First-principles data

OsAl (Pm-3m, #221), solute Cd atoms, rich limits set by the pure elements or spontaneous vacancies, ignoring other compounds by r2SCAN (remark: this method missed its lab check; this route is in doubt) => equilibrium activation energy Q for diffusion via Os vacancies in the Os-rich limit, measured from its lowest-energy site 4.25 eV, Q (V_Al mechanism, equilibrium, Os-rich, from the most stable site) 7.18 eV, Q (V_Os mechanism, equilibrium, Al-rich, from the most stable site) 3.36 eV, equilibrium activation energy Q for diffusion via Al vacancies in the Al-rich limit, measured from its lowest-energy site 9.83 eV